DFT results

monoclinic IrPdPt2Si4 (Pm, #6) by WC → N(E) within ~0.2 eV of EF 0.239 states/eV per atom
InTe, sheet, strained +0.5% along both in-plane axes by HSE06 hybrid DFT → calculated direct band gap 1.957 eV
Ga2PSb (P-4m2) by r2SCAN0 → calculated Eg 1.8 eV
orthorhombic SbNbO4 (Pnna, #52) by DFT (PBE) → bulk modulus K 72 GPa
laurite (RuS2), 6 GPa by DFT (PBEsol) → electron band mass 0.33 m0
rhombohedral AlGaAu6F12 (R-3m, #166) by DFT (PBEsol) → volumetric mass density 8.987 g/cm^3, mean nearest-neighbour distance 2.035 Å, a-axis lattice constant 6.452 Å, c 23.16 Å, avg. 1NN shell distance (Au site) 2.874 Å
ZrRuGe2Si2 (C2), -3% uniaxial strain along [010] by DFT (PBE) → V/N 16 Å3/atom
monoclinic Ni2Pt2GeSi3 (Pm, #6), under uniaxial strain of -1.5% in the [100] direction by DFT (PBE) → a-axis lattice constant 5.370 Å, b-axis lattice constant 3.526 Å, c 5.962 Å, volumetric mass density 9.772 g/cm^3, mean nearest-neighbour distance 2.349 Å, smallest first-neighbour distance of nickel 2.322 Å
cubic PtIr (Pm-3m, #221) by DFT (PBEsol) → N(E) within ~0.2 eV of EF 1.507 states/eV per atom, ⟨vF⟩ 3.592 10⁵ m/s
alpha-Nb2C (Pnma, #62), under uniaxial strain of -1.6% in the [010] direction by DFT (PBEsol) → a-axis lattice constant 10.89 Å, b-axis lattice constant 3.019 Å, c 4.959 Å, volumetric mass density 8.056 g/cm^3, mean nearest-neighbour distance 2.152 Å, smallest first-neighbour distance of niobium 2.152 Å [expt.: unstrained Nb2C (β, hexagonal): density 7.85 g/cm³ (X-ray density)]
BaFeO3 (Pm-3m), +2.25% shear strain between [001] and [110] by HSE06 hybrid DFT → largest single-site spin moment (m_max) 3.524 μ_B
B2 RuHf (Pm-3m, #221) by r2SCAN meta-GGA (remark: without LO-TO splitting) → top zone-centre optical mode 170 1/cm